amorphous In-Ga-Zn oxide (In:Ga:Zn = 2:3:1), In atom (neighbours O at 2.07, 2.09, 2.14, 2.15 and 2.46 Å; nearest metal In at 3.27 Å; 4.1 Å from the defect) at an O vacancy with one H 3.0 Å away (charge 0; as H on metal; the missing O was bonded to 2 Ga and 1 Zn; the metals nearest to the vacant site are Zn at 2.1 Å, In at 2.1 Å, In at 2.5 Å, Ga at 3.2 Å and Ga at 3.6 Å) by DFT (r2SCAN) (remark: a learned potential made the glass; this form is never the stable one in HSE06) → integrated s spin density within the atom's PAW sphere 0.003 electrons, p-projected spin density integrated over the atomic PAW sphere 0.000 electrons, net spin of d character in the atom's projector augmented-wave sphere 0.000 electrons
amorphous InGaZnO4, O atom (neighbours Zn at 2.07 Å (which has 5 O), In at 2.09 Å (4 O), In at 2.12 Å (5 O), Zn at 2.13 Å (4 O); 2.48 Å from the defect) at an O vacancy holding one H (charge 0; as H on metal; the missing O was bonded to 2 In and 1 Zn; nearest metals In at 2.0 Å, In at 2.0 Å, Zn at 2.2 Å, Ga at 2.9 Å and Ga at 3.0 Å) by LAK on r2SCAN geometries (remark: a learned potential made the glass; it may ionize in a larger cell; this form is never the stable one in HSE06) → integrated s spin density within the atom's PAW sphere 0.004 electrons, p-projected spin density integrated over the atomic PAW sphere 0.055 electrons